Formula	System	Method	Remark	Result
rutile TiO₂ with 1 Ti replaced by La and 1 O by F in a supercell of 8 formula units	most stable ordering identified (P1), optimized at zero stress, undistorted rutile axes labeled so that a ≤ b	r2SCAN+rVV10	this method missed its lab check; the rutile cell is partly reconstructed; the cell is polar, so this may be a frozen ferroelectric's response; undoped rutile TiO2 comes out much too soft	ω_soft (E ∥ a) 222 cm⁻¹; soft-mode frequency ω_s in the b direction 222 cm⁻¹; soft TO mode frequency for E ∥ c 114 cm⁻¹; soft-mode fraction of the ionic dielectric constant along a 0.39; b-axis soft-mode contribution normalized to the b-axis ionic dielectric constant 0.27; soft-mode dielectric strength normalised to the sum over all polar phonons (E ∥ c) 0.21
F-terminated Si(100)-(2×1) (one F per dimer atom)	one impact of a neutral 25 eV Ar atom, incident along the normal, aimed at a point 0.1 Å from the highest Si atom, on a line that passes 0.59 Å from F 1.5 Å above the top and 0.10 Å from Si at the top, slab at 0 K, depths below the host's highest atom, negative above it	r2SCAN molecular dynamics	one trajectory, not a mean	ΔE_pot(t = 1.2 fs) -0.01 eV; ΔE_pot(t = 7.1 fs) 0.13 eV; ΔE_pot(t = 13.1 fs) 1.79 eV; ΔE_pot(t = 19.7 fs) 8.15 eV; ΔE_pot(t = 21.3 fs) 8.54 eV; ΔE_pot(t = 30.3 fs) 2.40 eV
amorphous gallium zinc oxide with an atomic Ga:Zn ratio of 1:1	Zn atom (neighbours O at 1.86, 1.92 and 1.96 Å; H at 1.77 Å; nearest metal Zn at 3.06 Å; 1.77 Å from the defect) at interstitial H (charge 0; as H on metal; nearest metals Zn at 1.8 Å, Zn at 1.9 Å, Zn at 3.0 Å, Ga at 3.2 Å and Zn at 3.3 Å)	LAK on r2SCAN geometries	a learned potential made the glass; the structure isn't a minimum in HSE06; this form is never the stable one in HSE06	local s spin magnetization inside the PAW sphere -0.009 electrons; p-electron spin moment of the atom within its PAW sphere 0.017 electrons; spin-up minus spin-down d occupation in the atom's PAW sphere 0.068 electrons
surface reaction CH₂CO_ads → CH₂C_ads + O_ads on single-crystal Co(0001)	-	rev-vdW-DF2	-	length of the breaking C-O bond in the transition state 1.78 Å; modulus of the imaginary harmonic frequency of the transition structure on a rigid slab 505 cm⁻¹; net Bader charge of the adsorbate at the transition state -1.07 e; zero-point energy contribution to the forward activation barrier -0.03 eV
a-SiO₂ (4.1 OH/nm²)	RuO4 adsorbed on a full inhibitor layer of butyltrihydroxysilane (bound by Si(nBu)(OH)3 + H* → SiC4H11O2* + H2O; 2.8 per nm²), less one molecule per cell,, slab cell with a surface area of 1.45 nm²	HSE06-D3(BJ)//r2SCAN+rVV10	not checked against measurements; one patch of a glass that a learned potential made; the slab has a lower form	molecular adsorption energy (negative if bound) -0.67 eV
β-Si₃N₄(0001) surface bearing 6.0 NH₂ and 6.0 NH per nm², with adsorbed GeH₄	intact molecule, surface coverage 0.67 nm^-2	rev-vdW-DF2//r2SCAN+rVV10	not checked against measurements	adsorption energy (negative if bound) -0.18 eV
gas-phase oxidative-addition pathway from Ir(CH₂CHCH₂)(CO)₂ + Si₂H₆ to Ir(CH₂CHCH₂)(SiH₃)₂(CO)₂	-	transition-state theory with Eckart tunneling on PW6B95-D3(BJ)//ωB97X-D3(BJ)	the same calculation in ωB97M-V missed its lab check on rates; may be far slower at low pressure	log₁₀ of the rate coefficient in cm³ molecule⁻¹ s⁻¹ at 100 °C in the high-pressure limit -18.5; log₁₀ of the rate coefficient in cm³ molecule⁻¹ s⁻¹ at 200 °C in the high-pressure limit -17.8; log₁₀ of the rate coefficient in cm³ molecule⁻¹ s⁻¹ at 300 °C in the high-pressure limit -17.2; log₁₀ of the rate coefficient in cm³ molecule⁻¹ s⁻¹ at 400 °C in the high-pressure limit -16.9
cyclo[C(CH₂CH₃)(SiH)CHCHCHCH] adsorbate on IrSi(011) with Si termination (axes b < a < c)	-	rev-vdW-DF2	-	shortest interfacial Si–Ir bond, adsorbate Si to surface Ir 2.35 Å; shortest interfacial C–Si bond, adsorbate C to surface Si 1.93 Å; shortest interfacial C–Ir bond, adsorbate C to surface Ir 2.45 Å; maximum C-C bond length within the adsorbate 1.59 Å; C–Si bond length in the adsorbate 1.95 Å; Si–H bond length in the adsorbate 1.52 Å
the reaction CH2CCHCCH2* → CH2CCHCCH* + H* on Ni/Si-terminated NiSi(111)	-	harmonic transition-state theory on rev-vdW-DF2	this method missed its lab check on barriers; the surface itself rearranges	log10 of the forward rate constant in s⁻¹ at 200 °C 0.5; log10 of the forward rate constant in s⁻¹ at 300 °C 2.7; log10 of the forward rate constant in s⁻¹ at 400 °C 4.2; base-10 logarithm of the per-site reverse rate constant in s⁻¹ at 300 °C and unit coverages -0.1
reaction MoO2Cl2(g) + 2/9 (CH3)3CNH2(g) → Mo(s) + 8/9 CO2(g) + 1/9 N2(g) + 2 HCl(g) + 2/9 H2O(g)	-	rev-vdW-DF2	this method missed its lab check, putting depositions too far uphill	ZPE-uncorrected reaction energy (electronic energies only) 1.88 eV; ΔG_rxn (200 °C, each gas at 1 bar) 0.48 eV; ΔG_rxn (300 °C, each gas at 1 bar) 0.23 eV; ΔG_rxn (400 °C, each gas at 1 bar) -0.02 eV
Mn at the Σ11 (113)[1-10] symmetric tilt grain boundary in fcc Cu	substituting for Cu, 3.14 solute atoms per nm²	PBEsol + Landauer transport	the same calculation in r2SCAN missed its lab check on pure metals' clean boundaries; what a magnetic solute adds depends strongly on the functional; may not be converged	spin-resolved specific resistance (spin up) 0.166 fΩ m²; spin-down RA product 0.827 fΩ m²
pseudomorphic Pt overlayer on W(100)	-	rev-vdW-DF2	the same calculation in r2SCAN+rVV10 missed its lab check on wetting; the program warned about an electronic state	mean adatom binding energy in the first ML, gas-phase atom reference (positive = bound) 7.21 eV